Formula; Space group; Case; Theory; Remark; Surface energy σ [J/m2]
SiGe2N4; P21/m; (010) surface, 7.6 Å film; optB86b-vdW; doubtful: it includes the strain energy of another functional's geometry; 2.47
marcasite-type ruthenium ditelluride (0 1 0) surface; #58; thickness t = 12.8 Å; PET-OMat-S (machine-learned potential); -; 0.84
Y3Al2; P42/mnm; (100) surface, 8.2 Å film; r²SCAN; doubtful: it includes the strain energy of another functional's geometry; 1.30
orthorhombic PtTiSi₂ (1 0 0) surface; #31; thickness t = 7.1 Å; PET-MAD-S 1.6 (machine-learned potential); -; 1.33
monoclinic In₂MoWAs₂ (1 0 0) surface; #12; thickness t = 4.7 Å; GGA-PBEsol; -; 0.87
orthorhombic CdZn₂O₃ (1 0 0) surface; #36; thickness t = 5.1 Å; SevenNet-l3i5 (machine-learned potential); -; 0.86
tetragonal Al₂NiPt (1 0 0) surface; #139; thickness t = 10.4 Å; DFT-LDA; doubtful: it includes the strain energy of another functional's geometry; 1.78
B20 PtAl; P213; (001) surface, 9.7 Å film; GGA-PBEsol; -; 1.66
tetragonal lead iodide (0 0 1) surface; #136; thickness t = 7.1 Å; MACE-MPA-0 (machine-learned potential); -; 0.17
tetragonal NiFe₄ (1 1 0) surface; #87; thickness t = 4.5 Å; PET-OMat-S (machine-learned potential); -; 2.56
NaCl-type thallium bromide (0 0 1) surface; -; thickness t = 6.8 Å; optB88-vdW; -; 0.18
trigonal tin monophosphide (112̄0) surface; #164; thickness t = 8.3 Å; MACE-MPA-0 (machine-learned potential); -; 0.39